Si(001)–SiO₂ interface model 2, Si atom (bonded to 4 Si at 2.39 to 2.56 Å; 1.4 Å from the defect's centre; 1.0 Å into the Si from the interface) at an O vacancy (charge 0; 0.2 Å into the amorphous SiO2 from the interface) in a stack / r2SCAN ΔSCF on HSE06 geometries (remark: atoms' shifts narrowly missed their lab check; one small model of the interface; the frozen core made Si's shifts 12% too large in test molecules) / Si 2p BE shift vs. the same atom without the defect: -0.73 eV